DFT results

- hydroxylated wz-ZnO(0001) (5.6 μ-OH nm⁻²), surface Zn atom (bonded to 4 O; 1.3 Å below the adsorbate-free surface's top heavy atom; one of 2 alike) beside the adsorbed product of the step O-H* + Ti(OiPr)4 → O-Ti(OiPr)3* + iPrOH, adsorbed at a surface density of 0.92 × 10¹⁴ per cm²: HSE06 ΔSCF on r2SCAN+rVV10 geometries (remark: its lab check passed, but had no case like this; the slab has an unscreened polarization field; the slab's own field lowers the top's lines by roughly 0.2 eV against the substrate's; its calibration, in a metal, may not carry over; the product may have lower forms) binding energy E$_b$ of the zinc 2p3/2 level with respect to the vacuum level of the surface without adsorbates (calibrated to one measured line) 1024.72 eV